With DSH, we obtain for In2MnHgF6 [Fm-3m] a computed band gap of 0.85 eV.

With PET-OMat-S+D3(BJ) (machine-learned potential), we obtain for spinel Sn$_{3}$N$_{4}$ a volume of 13.3 Å³/atom.